transition-state theory on optB88-vdW//r2SCAN+rVV10 (no better than guessing on published processes) run on bare Cu(111) versus methylated amorphous SiO2 (a model of SiOCH), with 2.8 Si-CH3 and 1.4 OH per nm², initial uptake of tricarbonyl(2,3-dimethylbutadiene)ruthenium after the inhibitor butanethiol (100 Pa; a layer with a one-molecule gap in each cell wherever it stays), p_precursor = 10 Pa (remark: r2SCAN+rVV10 missed its lab check on sticking probabilities; first steps on ideal surfaces, not a film's selectivity; one patch of a glass that a learned potential made; the limits are for a further step that takes 1 s or no time; the slab may have a lower form; this approach missed its lab check on selectivity; uptake on Cu(111) is rough; uptake on SiOCH may be too low) finished: lower bound on log10(r_uptake on Cu(111) / r_uptake on SiOCH) at 250 °C = -19.7, upper bound on log10 of the uptake-rate ratio, Cu(111) to SiOCH, at 250 °C = -16.3